Simulation summary

According to DFT (LDA), the (0001) face of CoPt2Al4 [R-3m, rhombohedral] (20.3 Å film) (remark: doubtful) has a work function Φ of 4.35 eV.